First-principles data

ordered Cs0.6Li0.4F (No. 199)
functional: r2SCAN
atomic volume: 20.2 Å^3/atom

Ti2SnB (No. 166)
functional: r2SCAN
atomic volume: 15.2 Å^3/atom